DFT results

Formula & Method & Remark & Result \\
\hline
La$_2$SiO$_5$ (10$\bar{1}$) [P2$_1$/c]/RuSb$_2$ (010) [Pnnm] & r2SCAN+rVV10 & - & ideal work of separation (W$_{sep}$) 0.578 J/m²; shortest film–substrate distance 2.02 Å; interface dipole (ID) -1.01 eV \\
MoO$_2$ (010) [P2$_1$/c]/HfO$_2$ (111) [Fm$\bar{3}$m], coincidence cell 2 & r2SCAN+rVV10 & this method failed a lab check: work of separation & ideal work of separation (W$_{sep}$) 1.79 J/m² \\
In (101) [I4/mmm]/LaMg$_2$ (110) [Fd$\bar{3}$m] & r2SCAN+rVV10 & - & ideal work of separation (W$_{sep}$) 2.04 J/m²; shortest film–substrate distance 2.94 Å; contact potential across the interface 0.790 eV \\
ThNiSn (100) [F$\bar{4}$3m]/BaSnO$_3$ (100) [Pm$\bar{3}$m] & r2SCAN+rVV10 & - & ideal work of separation (W$_{sep}$) 2.06 J/m²; shortest film–substrate distance 1.93 Å; interface dipole (ID) 0.220 eV \\
two-layer HfNI slab & r2SCAN+rVV10 & - & work of adhesion (W$_{ad}$) 0.298 J/m²; shear stiffness per unit area 9.98 GPa/nm; vdW gap between facing atomic planes 3.58 Å \\
Mg (0001) [P6$_3$/mmc]/Li$_2$CeN$_2$ (0001) [P$\bar{3}$m1] & r2SCAN+rVV10 & this method failed a lab check: work of separation & ideal work of separation (W$_{sep}$) 0.563 J/m² \\
Ca$_3$VN$_3$ (010) [Cmcm]/MoSe$_2$ (0001) [P6$_3$/mmc] & r2SCAN+rVV10 & - & ideal work of separation (W$_{sep}$) 0.643 J/m²; shortest film–substrate distance 3.11 Å; interface dipole (ID) -2.04 eV \\
Ag (111) [Fm$\bar{3}$m]/RbAlF$_4$ (001) [P4/mbm] & r2SCAN+rVV10 & this method failed a lab check: work of separation & ideal work of separation (W$_{sep}$) 0.172 J/m² \\
Fm-3m Pt(110) on Pm-3m LaPb3(110), fit 2 & r2SCAN+rVV10 & - & ideal work of separation (W$_{sep}$) 3.26 J/m²; shortest film–substrate distance 2.69 Å; contact potential across the interface 1.52 eV \\
Ta$_5$Si$_3$ (110) [I4/mcm]/AlAsO$_4$ (01$\bar{1}$2) [P3$_1$21] & r2SCAN+rVV10 & this method failed a lab check: work of separation & ideal work of separation (W$_{sep}$) 2.98 J/m² \\
TaGe$_2$ (0001) [P6$_2$22]/YSi (010) [Cmcm] & r2SCAN+rVV10 & - & ideal work of separation (W$_{sep}$) 2.33 J/m²; shortest film–substrate distance 2.74 Å; contact potential across the interface 2.00 eV \\
CuGaS$_2$ (101) [I$\bar{4}$2d]/Cu$_3$TaSe$_4$ (110) [P$\bar{4}$3m] & r2SCAN+rVV10 & - & ideal work of separation (W$_{sep}$) 0.706 J/m²; shortest film–substrate distance 2.14 Å; interface dipole (ID) 0.974 eV \\
MoS$_2$ (0001) [R3m]/GeSb$_2$Te$_4$ (0001) [R$\bar{3}$m], coincidence cell 2 & r2SCAN+rVV10 & - & ideal work of separation (W$_{sep}$) 0.285 J/m²; shortest film–substrate distance 3.52 Å; interface dipole (ID) 0.159 eV \\
P63/mmc Ru(0001) on R-3m RbHoS2(0001) & r2SCAN+rVV10 & this method failed a lab check: work of separation & ideal work of separation (W$_{sep}$) 0.434 J/m² \\
R-3 CrI3(0001) on P63/mmc MoSe2(0001) & r2SCAN+rVV10 & - & ideal work of separation (W$_{sep}$) 0.276 J/m²; shortest film–substrate distance 3.77 Å; interface dipole (ID) -0.0586 eV \\
LaOBr (001) [P4/nmm]/BaSnO$_3$ (100) [Pm$\bar{3}$m], coincidence cell 2 & r2SCAN+rVV10 & - & ideal work of separation (W$_{sep}$) 0.305 J/m²; shortest film–substrate distance 3.01 Å; interface dipole (ID) -0.261 eV \\